Computed values

We ran TASK on r²SCAN+rVV10 geometries on 2H-MoSe2 (P63/mmc) with W on 4.17% of the Mo sites (6.7×10²⁰ cm⁻³) (bulk layered crystal, periodic array of neutral dopants, at the undoped r2SCAN+rVV10 lattice, no spin-orbit coupling) (remark: not checked against measurements) and found that its separation above the conduction band edge of the valley at 0.25 of the way from K to H, undoped host is 0.032 eV, its Δ(E_valley − E_CBM) on doping for the conduction valley at fraction 0.25 from K toward H is 0.004 eV, its energy separation of the K valence valley below the VBM in the pristine host is 0.330 eV and its shift on doping of the K hole-valley depth below the valence band maximum is -0.004 eV.

When the reaction Si2Cl6* → SiCl2SiCl3* + Cl* on Si-terminated C54-TiSi2(111) precovered with 5.1 I per nm² (1.36 nm² cell) is calculated with harmonic transition-state theory on optB88-vdW//rev-vdW-DF2 (remark: the same calculation in rev-vdW-DF2 missed its lab check on clean surfaces' barriers; the layer rearranges into a higher form than its reference, and a lower one may exist; only an estimate, as no saddle converged; may be too fast, as any rise to the separated fragments isn't counted), the log10 of the forward rate coefficient in s⁻¹ at 200 °C is -12.4, the log10 of the forward rate coefficient in s⁻¹ at 300 °C is -8.1, the log10 of the forward rate coefficient in s⁻¹ at 400 °C is -5.1 and the common logarithm of the reaction probability per surface collision from the gas phase at 300 °C, layer blocking not included is -19.4.

We ran LAK + Landauer transport on Zn at the Σ5 (310)[001] symmetric tilt grain boundary in bcc W (substituting for W, 1.26 solute atoms per nm²) (remark: the same calculation in r2SCAN missed its lab check on pure metals' clean boundaries; may not be converged) and found that its change in specific resistance relative to the clean grain boundary is 0.28 fΩ m², its RA product is 1.56 fΩ m², its electron reflection coefficient R (mean) is 54.5 % and its areal Landauer conductance is 0.3485 ×10¹⁵ S/m².

When the silicon–magnesium complex (SiHf–MgHf) in ferroelectric orthorhombic hafnium oxide (charge -1, spin 1/2, about C1 symmetry, nucleus: Hf with 7 O at 2.03 to 2.44 Å, 2.44 Å from the atom with the most spin) is calculated with DD-PBE0 on HSE06 geometries (remark: this charge is never the stable one; the electron may be partly the host's own; the isotropic part lacks core polarization), the Hf-177 isotropic HFCC is -4.94 MHz and the ¹⁷⁷Hf anisotropic hyperfine parameter b (A∥ = a + 2b) is -0.13 MHz.

We ran r²SCAN ΔSCF on an O atom (neighbours Ga at 1.88 Å (which has 4 O), In at 2.18 Å (5 O), In at 2.25 Å (4 O), In at 2.34 Å (5 O); 2.6 Å from the defect) at an O vacancy (charge 0; the missing O was bonded to 3 In; nearest metals In at 1.9 Å, In at 2.0 Å, In at 2.6 Å, Ga at 2.7 Å and Ga at 3.2 Å) in amorphous In-Ga-Zn-O (In:Ga:Zn = 2:1:3) (remark: not checked against measurements; a learned potential made the glass) and found that its O 1s binding energy relative to the average for oxygen in the defect-free film is -0.12 eV.

When Mn on Nb's site in NbSi2 (P6222) is calculated with optB86b-vdW on r²SCAN geometries (remark: not checked against measurements), the Mn impurity formation energy, referenced to bulk Mn and bulk Nb is 1.50 eV.

We ran BEEF-vdW on rescaled rev-vdW-DF2 geometries on one niobium atom incorporated on the iridium sublattice of IrAl at 2.3 Å below the Al/Ir-terminated (110) face (remark: the same calculation in rev-vdW-DF2 missed its lab check on pure metals) and found that its energy to replace one iridium atom with niobium using the elemental solids as reservoirs is 1.67 eV and its segregation energy relative to the equivalent site 4.4 Å below the surface (negative if this site is favored) is -0.97 eV.

When a Zn atom (neighbours O at 1.88, 1.90 and 1.95 Å; nearest metal In at 3.02 Å; 4.5 Å from the defect) at an O vacancy holding one H (charge 0; as H on metal; the missing O was bonded to 3 In; nearest metals In at 2.0 Å, In at 2.3 Å, Zn at 2.8 Å, In at 2.8 Å and Zn at 3.2 Å) in amorphous ternary oxide containing indium and zinc in a mole ratio of 1 to 1 is calculated with HSE06 on r²SCAN geometries (remark: a learned potential made the glass; it may ionize in a larger cell; this form is never the stable one in HSE06), the l = 0 component of the spin population in the atom's PAW augmentation sphere is 0.010 electrons, the α minus β p-electron population in the atom's PAW sphere is 0.021 electrons and the atomic d spin population ρ_d within the PAW radius is 0.012 electrons.

When an O atom (bonded to 3 In at 2.02 to 2.12 Å) (the lower in coupling of 2 such) in amorphous form of In₂O₃ (undefected host, quenched structure no. 6) is calculated with DFT (r2SCAN) (remark: such values missed their lab check; a learned potential made the glass), the C_Q (e²qQ/h) of ¹⁷O is 5.28 MHz and the EFG asymmetry parameter η is 0.47.

We ran DFT (r2SCAN) on a Ga atom (bonded to 4 O at 1.85 to 1.90 Å) in amorphous Ga-Zn oxide (Ga:Zn = 2:1) (defect-free, quenched sample 8) (remark: such values missed their lab check; a learned potential made the glass) and found that its C_Q(⁷¹Ga) is -15.7 MHz and its EFG asymmetry parameter η is 0.63.

When an O atom (bonded to 2 Ga and 2 Zn; 3.11 Å from the defect) at interstitial H (charge -1; as H on metal; nearest metals Zn at 1.6 Å, Ga at 2.2 Å, Ga at 2.6 Å, Ga at 3.0 Å and Zn at 3.1 Å) in amorphous In-Ga-Zn oxide (In:Ga:Zn = 1:1:4) is calculated with DFT (r2SCAN) (remark: not checked against measurements; a learned potential made the glass; usually not the lowest form at this charge; includes a lasting rearrangement of the glass; without the cell's charged background, about 0.2 eV higher per unit of positive charge; with the core hole its sign may differ), the ΔE_B(O 1s, initial state) with respect to the pristine-film O average is -0.10 eV and the initial-state O 1s core-level shift (CLS) from the same atom's binding energy in the pristine structure is -0.03 eV.

We ran HSE06 on r²SCAN geometries on a Zn atom (bonded to 4 O; 3.76 Å from the defect) at an O vacancy holding one H (charge +1; as H on metal; the missing O was bonded to 3 In; nearest metals In at 2.1 Å, In at 2.2 Å, In at 2.2 Å, In at 3.0 Å and In at 3.5 Å) in amorphous In-Ga-Zn-O (In:Ga:Zn = 4:1:1) (remark: such values missed their lab check; a learned potential made the glass) and found that its C_Q(⁶⁷Zn) is 22.8 MHz.

We ran hybrid DFT (HSE06) on lanthanum-site silicon (SiLa) in rhombohedral lanthanum aluminate (remark: r2SCAN misplaces the host's 4f levels; the host's gap may be too narrow; this method missed its lab check) and found that its (1+/1-) defect level above the top of the valence band is 3.60 eV and its (1+/1-) defect level below the bottom of the conduction band is 1.88 eV.

When the reaction Si-H + HBr → Si-Br + H2 of one molecule with one Si-H bond in silicon-rich amorphous SiN:H containing 13 at.% hydrogen (modeled as Si₅₂N₅₆H₁₆) (at one 1.48 Å bond picked for a low transition state, with the attacked Si bonded to 1 H and 3 N, and the leaving H to 1 Si, at the transition state) is calculated with r²SCAN+rVV10 (remark: the glass is a bond-switching model), the imaginary frequency (rest of the glass fixed) is 181 cm^-1, the Si–H distance (attacked atom to leaving atom) is 1.79 Å, the d(Si–Br) between the attacked atom and the Br from the molecule is 2.80 Å, the internuclear distance r from the transferred H to the Br of the attacking molecule is 2.09 Å and the leaving-H to transferred-H distance is 0.82 Å.

We ran DFT-PBEsol on In at the Cu(111)/Ti(0001) coincidence interface (one impurity atom per 0.66 nm², near-coincidence match of 4:3 surface cells, in-plane rotation 30°, misfit accommodated by straining the titanium -0.6% and -0.6%) (remark: the same calculation in r2SCAN missed its lab check; an idealized interface, with no sites tried inside the Ti; the conductor would break within itself first) and found that its Rice-Wang ΔW_sep per solute, solute retained on the cleaved Ti surface (< 0 embrittling) is -0.82 eV.

We ran a collision-limit estimate on ωB97M(2)//PBE0-D3(BJ) on the gas-phase reaction [Sc(SiH3)3]2 → 2 Sc(SiH3)3 (remark: not checked against measurements) and found that its maximum possible log10 k∞ at 200 °C, k∞ in s⁻¹ is -18.4, its maximum possible log10 k∞ at 300 °C, k∞ in s⁻¹ is -11.4 and its maximum possible log10 k∞ at 400 °C, k∞ in s⁻¹ is -6.5.